Calculated properties

- TaSnSe$_4$ [P2/m, #10]: optB88-vdW V/N 26.2 Å3/atom
- VMoAs$_2$ [P$\bar{3}$m1, #164]: PET-OMat-S (machine-learned potential) V/N 15.8 Å3/atom
- CoGa$_2$ [P4/mmm, #123]: PET-OMat-S (machine-learned potential) V/N 14.6 Å3/atom
- Fe$_3$NiB$_2$ [Fmm2, #42]: DFT-LDA V/N 8.3 Å3/atom